Computed values

crystal; symmetry; case; functional; remark; result
germanium; -; boron interstitial (B_i), with the pure elements as reservoirs; rev-vdW-DF2 with HSE06 band edges; "an unsure finite-size correction; a lower state may be missing; the guest may have taken a host atom's site; not checked against measurements"; "energy of defect formation with the Fermi level at the gap centre 3.45 eV; ground-state defect charge for EF − EV = Eg/2 1 e"
monoclinic hafnium(IV) oxide; -; selenium replacing oxygen (Se_O), on the 4e site with 3 Hf + 1 O neighbours at a mean 2.19 Å, in the growth that favours it most, with chemical potentials relative to the elements of 0 eV for Se and -3.38 eV for O; r²SCAN with HSE06 band edges; not checked against measurements; energy of defect formation with the Fermi level at the gap centre 3.36 eV
zinc-blende InP; F-43m; Rh on In's site, with the pure elements as reservoirs; HSE; "a hybrid suits this metal reservoir poorly; not checked against measurements"; "energy of defect formation with the Fermi level at the gap centre 1.59 eV; ground-state defect charge for EF − EV = Eg/2 0.00 e; energy of formation for net charge +2 with the electron chemical potential at the VBM 0.95 eV; energy of formation for net charge +1 with the electron chemical potential at the VBM 1.03 eV; energy of formation for net charge 0 with the electron chemical potential at the VBM 1.59 eV; energy of formation for net charge -1 with the electron chemical potential at the VBM 2.49 eV"
zinc-blende GeSi; F-43m, #216; chromium replacing silicon (Cr_Si), with the pure elements as reservoirs; r²SCAN with HSE06 band edges; not checked against measurements; "energy of defect formation with the Fermi level at the gap centre 1.94 eV; ground-state defect charge for EF − EV = Eg/2 0.00 e"
ζ-diniobium pentoxide; -; silicon replacing oxygen (Si_O), on the 8f site with 2 Nb neighbours at a mean 1.94 Å, with the pure elements as reservoirs; HSE; "a lower state may be missing; an unsure finite-size correction; not checked against measurements"; "energy of defect formation with the Fermi level at the gap centre -4.37 eV; ground-state defect charge for EF − EV = Eg/2 6 e; energy of formation for net charge +6 with the electron chemical potential at the VBM -16.89 eV"
diamond (carbon); -; magnesium interstitial (Mg_i), with the pure elements as reservoirs; r²SCAN with HSE06 band edges; "a lower state may be missing; not checked against measurements"; "energy of defect formation with the Fermi level at the gap centre 17.58 eV; ground-state defect charge for EF − EV = Eg/2 1 e"
cubic Y2O3; Ia-3; interstitial F, with the pure elements as reservoirs; rev-vdW-DF2 with HSE06 band edges; "a lower state may be missing; not checked against measurements"; "energy of defect formation with the Fermi level at the gap centre -3.61 eV; ground-state defect charge for EF − EV = Eg/2 -1 e"
cristobalite-like GeSe2; I-42d; Si on Se's site, with the pure elements as reservoirs; rev-vdW-DF2 with HSE06 band edges; not checked against measurements; "energy of defect formation with the Fermi level at the gap centre 1.73 eV; ground-state defect charge for EF − EV = Eg/2 0.00 e"
wurtzite CdS; P63mc; W on Cd's site, with the pure elements as reservoirs; r²SCAN+rVV10 with HSE06 band edges; not checked against measurements; "energy of defect formation with the Fermi level at the gap centre 2.46 eV; ground-state defect charge for EF − EV = Eg/2 2 e"
BN (boron nitride); F-43m; Zn dopant on a B site, each chemical potential set to the energy per atom of the pure element; r²SCAN with HSE06 band edges; "not converged with the cell's size; not checked against measurements"; "energy of defect formation with the Fermi level at the gap centre 5.83 eV; ground-state defect charge for EF − EV = Eg/2 -1 e"
IGZO; R3m, #160; titanium replacing zinc (Ti_Zn), with the pure elements as reservoirs; rev-vdW-DF2 with HSE06 band edges; not checked against measurements; "energy of defect formation with the Fermi level at the gap centre -6.08 eV; ground-state defect charge for EF − EV = Eg/2 2 e"
CuAu-ordered GaAlAs2; -; bismuth replacing gallium (Bi_Ga), an ordered alloy, with the pure elements as reservoirs; rev-vdW-DF2 with HSE06 band edges; not checked against measurements; "energy of defect formation with the Fermi level at the gap centre 2.24 eV; ground-state defect charge for EF − EV = Eg/2 0.00 e"
zinc-blende GaP; F-43m; C on P's site, with the pure elements as reservoirs; HSE; not checked against measurements; "energy of defect formation with the Fermi level at the gap centre 2.32 eV; ground-state defect charge for EF − EV = Eg/2 -1 e; energy of formation for net charge -1 with the electron chemical potential at the VBM 3.45 eV"
AlSb; F-43m; interstitial Cu, with the pure elements as reservoirs; HSE; "a lower state may be missing; not checked against measurements"; "energy of defect formation with the Fermi level at the gap centre 1.24 eV; ground-state defect charge for EF − EV = Eg/2 1 e; energy of formation for net charge +1 with the electron chemical potential at the VBM 0.36 eV"
GeSi3; P-4m2, #115; carbon interstitial (C_i), an ordered alloy, with the pure elements as reservoirs; HSE; "a lower state may be missing; not checked against measurements"; "energy of defect formation with the Fermi level at the gap centre 3.54 eV; ground-state defect charge for EF − EV = Eg/2 0.00 e; energy of formation for net charge +1 with the electron chemical potential at the VBM 3.37 eV; energy of formation for net charge 0 with the electron chemical potential at the VBM 3.54 eV; energy of formation for net charge -1 with the electron chemical potential at the VBM 4.45 eV"
2H-moly disulfide; P63/mmc, #194; iodine replacing sulfur (I_S), with the pure elements as reservoirs; HSE; not checked against measurements; "energy of defect formation with the Fermi level at the gap centre 2.33 eV; ground-state defect charge for EF − EV = Eg/2 1 e; energy of formation for net charge +1 with the electron chemical potential at the VBM 1.60 eV; energy of formation for net charge 0 with the electron chemical potential at the VBM 2.54 eV; energy of formation for net charge -1 with the electron chemical potential at the VBM 3.93 eV"
dysprosium sesquioxide; Ia-3, #206; phosphorus replacing oxygen (P_O), with the pure elements as reservoirs; r²SCAN with HSE06 band edges; "the guest's 4f shell is frozen; not checked against measurements"; "energy of defect formation with the Fermi level at the gap centre 6.69 eV; ground-state defect charge for EF − EV = Eg/2 1 e"
yttrium aluminum nitride YAl3N4; Cm, #8; zirconium replacing yttrium (Zr_Y), an ordered alloy, with the pure elements as reservoirs; r²SCAN with HSE06 band edges; not checked against measurements; "energy of defect formation with the Fermi level at the gap centre -1.35 eV; ground-state defect charge for EF − EV = Eg/2 1 e"
rutile GeO2; P42/mnm; interstitial Al, with the pure elements as reservoirs; r²SCAN with HSE06 band edges; "a lower state may be missing; an unsure finite-size correction; not checked against measurements"; "energy of defect formation with the Fermi level at the gap centre -2.56 eV; ground-state defect charge for EF − EV = Eg/2 3 e"
wurtzite cadmium(II) selenide; P63mc, #186; cobalt replacing cadmium (Co_Cd), with the pure elements as reservoirs; rev-vdW-DF2 with HSE06 band edges; not checked against measurements; "energy of defect formation with the Fermi level at the gap centre 1.44 eV; ground-state defect charge for EF − EV = Eg/2 0.00 e"
B-ditantalum pentoxide; -; lead replacing tantalum (Pb_Ta), with the pure elements as reservoirs; rev-vdW-DF2 with HSE06 band edges; not checked against measurements; "energy of defect formation with the Fermi level at the gap centre 8.08 eV; ground-state defect charge for EF − EV = Eg/2 -1 e"
β-trisilicon tetranitride; -; erbium replacing silicon (Er_Si), with the pure elements as reservoirs; rev-vdW-DF2 with HSE06 band edges; "not converged with the cell's size; the guest's 4f shell is frozen; not checked against measurements"; "energy of defect formation with the Fermi level at the gap centre 1.78 eV; ground-state defect charge for EF − EV = Eg/2 -1 e"
indium aluminum arsenide In3AlAs4; P-43m, #215; gallium replacing indium (Ga_In), an ordered alloy, with the pure elements as reservoirs; rev-vdW-DF2 with HSE06 band edges; not checked against measurements; "energy of defect formation with the Fermi level at the gap centre -0.31 eV; ground-state defect charge for EF − EV = Eg/2 0.00 e"
elemental silicon; -; substitutional lithium atom (Li_Si), with the pure elements as reservoirs; rev-vdW-DF2 with HSE06 band edges; not checked against measurements; "energy of defect formation with the Fermi level at the gap centre 2.78 eV; ground-state defect charge for EF − EV = Eg/2 0.00 e"
YAG (yttrium aluminium garnet); -; magnesium interstitial (Mg_i), with the pure elements as reservoirs; rev-vdW-DF2 with HSE06 band edges; "a lower state may be missing; not checked against measurements"; "energy of defect formation with the Fermi level at the gap centre 0.90 eV; ground-state defect charge for EF − EV = Eg/2 2 e"
4H-carborundum; P63mc, #186; lithium interstitial (Li_i), with the pure elements as reservoirs; HSE; "a lower state may be missing; not checked against measurements"; "energy of defect formation with the Fermi level at the gap centre 1.23 eV; ground-state defect charge for EF − EV = Eg/2 1 e; energy of formation for net charge +1 with the electron chemical potential at the VBM -0.34 eV"
bixbyite diindium trioxide; -; fluorine replacing oxygen (F_O), with the pure elements as reservoirs; rev-vdW-DF2 with HSE06 band edges; not checked against measurements; "energy of defect formation with the Fermi level at the gap centre -2.13 eV; ground-state defect charge for EF − EV = Eg/2 1 e"
aluminium nitride; -; zinc interstitial (Zn_i), with the pure elements as reservoirs; r²SCAN with HSE06 band edges; "a lower state may be missing; not checked against measurements"; "energy of defect formation with the Fermi level at the gap centre 6.19 eV; ground-state defect charge for EF − EV = Eg/2 2 e"
zirconium(IV) oxide; P42/nmc, #137; niobium replacing zirconium (Nb_Zr), with the pure elements as reservoirs; r²SCAN with HSE06 band edges; not checked against measurements; "energy of defect formation with the Fermi level at the gap centre 1.95 eV; ground-state defect charge for EF − EV = Eg/2 1 e"
cubic boron monophosphide; -; fluorine replacing phosphorus (F_P), with the pure elements as reservoirs; r²SCAN with HSE06 band edges; not checked against measurements; "energy of defect formation with the Fermi level at the gap centre 1.81 eV; ground-state defect charge for EF − EV = Eg/2 0.00 e"
indium mononitride; -; sulfur replacing nitrogen (S_N), with the pure elements as reservoirs; rev-vdW-DF2 with HSE06 band edges; "an unsure finite-size correction; not converged with the cell's size; not checked against measurements"; "energy of defect formation with the Fermi level at the gap centre -1.62 eV; ground-state defect charge for EF − EV = Eg/2 1 e"
hexagonal lanthanum sesquioxide; P-3m1, #164; copper interstitial (Cu_i), with the pure elements as reservoirs; r²SCAN with HSE06 band edges; "a lower state may be missing; not checked against measurements"; "energy of defect formation with the Fermi level at the gap centre 2.75 eV; ground-state defect charge for EF − EV = Eg/2 1 e"